Computed values

## Pb4Se3S (space group Pm-3m, No. 221)
HSE06 results
remark: doubtful: it includes the strain energy of another functional's geometry
excess enthalpy over a mechanical mixture of Fm-3m PbS and Fm-3m PbSe: 8.450 meV atom⁻¹